* amorphous In-Ga oxide (In:Ga = 2:1), defect-free, quenched sample 6: LAK ΔSCF on r2SCAN geometries (remark: such values missed their lab check; a learned potential made the glass) change in the mean binding-energy difference O 1s less In 3d (relative to crystalline In2O3) -0.04 eV, change in the mean binding-energy difference O 1s less Ga 2p (relative to crystalline β-Ga2O3) -0.40 eV